compound, symmetry, case, theory, remark, result
the reaction chain-C6* → 2 CCC* on Mo(110), -, chain-C6: a chain of bare carbon atoms, harmonic transition-state theory on r2SCAN+rVV10//rev-vdW-DF2, the same calculation in rev-vdW-DF2 missed its lab check on barriers, "log10 of the forward rate constant in s⁻¹ (200 °C) -1.4; log10 of the forward rate constant in s⁻¹ (300 °C) 1.2; log10 of the forward rate constant in s⁻¹ (400 °C) 3.1; log10 of the backward rate constant in s⁻¹ (300 °C, per site at unit coverages) -0.4"
quartz (SiO2), P3_221, "Si-site Nb, charge +1, atom: O with 1 Si at 1.65 Å and 1 Nb at 1.83 Å, 1.8 Å from the defect", r²SCAN, -, Bader charge of O (ground state) -1.31 e; change in the Bader charge of O (from the perfect crystal) 0.31 e
a-InGaZnO4 (cooling rate 3 K/ps), -, "O atom (bonded to 1 In and 2 Ga at 1.82 to 2.23 Å), defect-free, quenched sample 4", HSE06 on r2SCAN geometries, such values missed their lab check; a learned potential made the glass, quadrupole coupling C_Q of ¹⁷O 5.57 MHz
rutile GeO2, P4_2/mnm, Ge-site Sb, r²SCAN, -, Bader charge of the Sb atom (defect charge +1) 3.19 e
vapor-phase ligand metathesis of TiI4 with TiCl4 giving TiClI3 and TiCl3I, -, -, PBE0-D3(BJ)//ωB97X-D3(BJ), not checked against measurements, "transition-state enthalpy at 298 K (relative to the separated reactants, singlet path, step 2 of 2) 9.4 kJ/mol"
F-terminated Si(100)-(2×1) (one F per dimer atom), -, "etch step (*Si)SiF3 + H2O(g) → *SiH + SiF3(OH)(g) (H2O breaking the last Si-Si back bond; once the site has reacted with 2 F2), 1.18 nm² cell", HSE06-D3(BJ)//r2SCAN+rVV10 with a CCSD(T) cluster correction, r2SCAN+rVV10 missed its lab check on barriers; a higher saddle may lie on the way; may include the relief of strain in an etched pit; the saddle covers only a later part of the step; the saddle covers only part of the step, reverse barrier (from the adsorbed products) 2.15 eV
"near-interface As dangling bond back-bonded to one Al, one Ga and one In in Al2O3/As-terminated In0.5Ga0.5As(001)", -, "1.0 Å into the In0.5Ga0.5As from interface 2, the lower As-terminated (001) face of In0.5Ga0.5As against Al2O3, total charge 0, reaction: As-H + HF → As-F + H2", r2SCAN+rVV10, "one path at one site in one model; an end point may not be fully relaxed; more than one step, with one saddle converged; the path dips below its start; not checked against measurements", forward barrier 0.97 eV
bare Ru(0001), -, "surface Ru atom (bonded to 9 Ru, and to F of the adsorbate; level with the adsorbate-free surface's top heavy atom; one of 2 alike) beside intact adsorbed hexafluorobutadiene, coverage 0.99 per nm²", RPBE ΔSCF on r2SCAN+rVV10 geometries, "its lab check passed, but had no case like this", "core-level Ru 3d5/2 binding energy (from the Fermi level, calibrated to one measured line) 279.68 eV; core-level Ru 3d5/2 binding-energy shift (relative to the substrate's own line) -0.31 eV"
"NH2/NH-terminated β-Si3N4(0001) (6.0 and 6.0 nm⁻², respectively)", -, "etch step (*N)SiF3 + H2O(g) → *NH + SiF3(OH)(g) (H2O breaking the last Si-N back bond; once the site has reacted with 2 HF; the site also has a dative bond), 1.50 nm² cell", HSE06-D3(BJ)//r2SCAN+rVV10, not checked against measurements; the reference surface relaxed to a lower form, "adsorption energy before reaction (negative if bound) -0.53 eV; reaction energy (from the separated reactants to the separated products) -0.12 eV; reaction energy (from the separated reactants to the adsorbed products, before desorption) -0.97 eV; desorption energy of the gaseous product 0.85 eV"
reaction HCl* → Cl* + H* on Co/Si-terminated CoSi(100) precovered with 8.5 Cl per nm², -, 1.17 nm² cell, rev-vdW-DF2, "this method missed its lab check on clean surfaces' barriers; the surface itself rearranges; the layer rearranges into a higher form than its reference, and a lower one may exist", reverse activation barrier from the separately adsorbed products 0.44 eV
4H-SiC, -, "Si-site Pt, on the 2b site with 4 C neighbours at a mean 1.89 Å, in the growth that favours it most, with chemical potentials relative to the elements of -0.86 eV for Pt and -0.59 eV for Si", r2SCAN with HSE06 band edges, not checked against measurements, formation energy with Fermi level at valence band top (charge +2) 3.48 eV; formation energy with Fermi level at valence band top (charge +1) 4.29 eV; formation energy with Fermi level at valence band top (charge 0) 5.63 eV; formation energy with Fermi level at valence band top (charge -1) 7.48 eV; formation energy with Fermi level at valence band top (charge -2) 10.31 eV; formation energy with Fermi level in mid gap 5.63 eV
bare TiN(100) surface, -, "reaction [C6H13S]* + MoCl5 → Cl* + [C6H13S]MoCl4 at a full inhibitor layer of hexanethiol (bound by HexSH → C6H13S* + ½ H2; 5.6 per nm²), less one molecule per cell,, 1.78 nm² cell", rev-vdW-DF2//r2SCAN+rVV10, not checked against measurements, reaction energy (from the separated reactants to the separated products) -0.23 eV
β-Ga2O3, C2/m, "Sc on Ga's site, octahedral Ga site, neutral, 1e20 defects/cm³", r2SCAN + T-matrix and Boltzmann transport, this method missed its lab check, mean phonon-defect scattering rate from the mass change alone (1.5 THz) 0.051 ns⁻¹; mean phonon-defect scattering rate from the mass change alone (2 THz) 0.18 ns⁻¹; mean phonon-defect scattering rate from the mass change alone (3 THz) 0.84 ns⁻¹; mean phonon-defect scattering rate from the mass change alone (4 THz) 5.8 ns⁻¹; mean phonon-defect scattering rate from the mass change alone (6 THz) 15 ns⁻¹
a-In–Ga–Zn–O with cation ratio In:Ga:Zn = 1:4:1, -, "Ga atom (neighbours O at 1.90, 1.90, 1.94, 1.95 and 1.95 Å; nearest metal Ga at 2.89 Å; 4.53 Å from the defect) at an O vacancy (charge +1; the missing O was bonded to 1 In, 2 Ga and 1 Zn; nearest metals Ga at 1.7 Å, Zn at 2.0 Å, Ga at 2.3 Å, In at 2.4 Å and Ga at 3.5 Å)", HSE06 on r2SCAN geometries, a learned potential made the glass; this form is never the stable one in HSE06, net s spin on the atom (in its PAW sphere) 0.003 electrons; net p spin on the atom (in its PAW sphere) 0.003 electrons; net d spin on the atom (in its PAW sphere) 0.001 electrons
Zr-on-N defect in suspended monolayer β-ZrNCl, -, -, r2SCAN+rVV10, the carrier is lower when delocalised; an unsure charge correction; such values missed their lab check, transition level above valence band (-1/-2) 3.00 eV; transition level below conduction band (-1/-2) -0.81 eV; transition level relative to the vacuum level (-1/-2) -3.94 eV
RhZn13, C2/m, -, rev-vdW-DF2, not checked against measurements, harmonic enthalpy of formation at 298 K -0.121 eV/atom
the reactant complex of the gas-phase ligand exchange HfF4 + SiH3N(CH3)2 → Hf(N(CH3)2)F3 + SiH3F, -, singlet, r2SCAN-D4//ωB97X-D3(BJ), not checked against measurements, enthalpy at 298 K relative to the separated reactants -88.6 kJ/mol
"surface-hydroxylated m-HfO2(-111), θ(terminal OH) = 2.3 nm⁻², θ(bridging OH) = 2.3 nm⁻²", -, "etch step *Hf + *OH + HCl(g) → *Hf-Cl + H2O(g) (HCl turning OH into H2O), 1.31 nm² cell", ωB97M-V//r2SCAN+rVV10, not checked against measurements; a barrierless path may exist; a lower path may exist, activation barrier (from the adsorbed state) 0.16 eV; transition-state energy (relative to the separated reactants) -0.43 eV
Si(001)–Si3N4 interface, -, Si atom (bonded to 4 Si at 2.37 to 2.50 Å; 2.4 Å from the defect's centre; 2.3 Å into the Si from the interface) at a Si vacancy with added 2 H (charge -1; spin moment 1 μB; 4.3 Å into the Si from the interface) in a stack, HSE06 ΔSCF, atoms' shifts narrowly missed their lab check; one small model of the interface; the mean of any spin-split line; the frozen core made Si's shifts 12% too large in test molecules, core-level Si 2p binding-energy shift (relative to the mean line inside the Si without the defect) -0.43 eV
CH3C(CH3)CH3 adsorbed on Mo/N-terminated β-Mo2N(001), -, -, optB88-vdW//rev-vdW-DF2, the same calculation in rev-vdW-DF2 missed its lab check, formation energy (against CH4(g) and H2(g)) 1.70 eV
hexagonal TiB2, -, r2SCAN structure, LAK, -, ballistic conductance per area (across the (0001) plane) 0.301 ×10¹⁵ S/m²; ballistic conductance per area (across the (10-10) plane) 0.359 ×10¹⁵ S/m²; ballistic conductance per area (across the (11-20) plane) 0.361 ×10¹⁵ S/m²; ballistic conductance per area (across the (10-11) plane) 0.341 ×10¹⁵ S/m²
GaN, -, "pair made of the N self-interstitial and Ga-site Al, charge +2, spin 1/2, about C1 symmetry, nucleus: N with 1 N at 1.18 Å and 1 Al at 1.91 Å, part of the defect and with the most spin", DD-PBE0 on HSE06 geometries, -, isotropic ¹⁴N hyperfine coupling a 15.9 MHz; axial ¹⁴N hyperfine coupling b (A∥ = a + 2b) 29.5 MHz; quadrupole coupling eQVzz/h of ¹⁴N 5.24 MHz; net spin on the atom (in its Voronoi cell) 0.522 electrons
antipolar orthorhombic Pbca ZrO2 with an antimony cation fraction of 6.25% and a compensating oxygen-vacancy concentration of 1.56% of O sites, -, "stress-free, one quasi-random Zr30Sb2O63 cell", GGA-PBEsol, not checked against measurements, energy relative to the polar Pca21 phase -2.5 meV per formula unit
a-In–Ga–Zn–O with cation ratio In:Ga:Zn = 1:3:2, -, "O atom (bonded to 1 In, 1 Ga and 1 Zn; 2.78 Å from the defect) at an O vacancy (charge 0; the missing O was bonded to 1 Ga and 3 Zn; nearest metals Zn at 1.4 Å, Ga at 1.6 Å, Zn at 2.0 Å, Zn at 2.0 Å and Ga at 3.1 Å)", LAK on r2SCAN geometries, such values missed their lab check; a learned potential made the glass, quadrupole coupling C_Q of ¹⁷O 3.81 MHz